Compound	Space group	Theory	Smallest vertical quasi-particle gap at the G₀W₀ level with an r²SCAN reference [eV]	Smallest vertical gap minus band gap by single-shot GW on r2SCAN orbitals [eV]
TlCsO₂	P6₃/mmc, #194	G0W0 from r2SCAN	2.27	0.11